Task: estimate the PBEsol result for Fe3RuPt8 [C2/m] (remark: not the ground state).
Answer: avg. distance from Ru to its 12 NNs 2.672 Å and avg. distance from Fe to its 12 NNs 2.667 Å